compound; method; remark; E_f [CH4(g)/H2O(g)/H2(g) reference] [eV]
CC(C)O(ads) on Ir(100); RPBE//rev-vdW-DF2; the same calculation in rev-vdW-DF2 missed its lab check; 5.46